PBEsol + harmonic transition-state theory on rescaled r2SCAN geometries and vibrations gives I diffusing interstitially in orthorhombic titanium disilicide (Cmcm) (in its stable configuration I displaces Si and occupies its site, along [001], where diffusion is fastest) (remark: not checked against measurements; the lowest interstitial has a host atom off its site, which may take a high barrier to reach; the small cell strains the interstitial, raising its energy; the small cell strains the saddle, raising its energy; a lower path may have been missed; most of the impurity would be trapped at vacancies, so a measured diffusivity would be lower; reaching this path from the most stable site may cost more) a common logarithm of the diffusion constant in m² s⁻¹ at 100 °C of -38.5, a common logarithm of the diffusion constant in m² s⁻¹ at 400 °C of -24.4, a common logarithm of the diffusion constant in m² s⁻¹ at 800 °C of -17.9, a diffusion activation energy Q (from the slope of the Arrhenius plot at 400 °C) of 2.34 eV and a log₁₀[D₀/(m² s⁻¹)] at 400 °C of -6.9.

r2SCAN+rVV10 + harmonic transition-state theory on rescaled r2SCAN geometries and vibrations predicts that B migration by the interstitial mechanism in Ta (P42/mnm) (in the slowest direction, along [001]) (remark: the same calculation in r2SCAN missed its lab check on diffusivities) has a common logarithm of the diffusion constant in m² s⁻¹ at 100 °C of -21.2, a common logarithm of the diffusion constant in m² s⁻¹ at 400 °C of -14.5, a common logarithm of the diffusion constant in m² s⁻¹ at 800 °C of -11.4, a diffusion activation energy Q (from the slope of the Arrhenius plot at 400 °C) of 1.11 eV and a log₁₀[D₀/(m² s⁻¹)] at 400 °C of -6.1.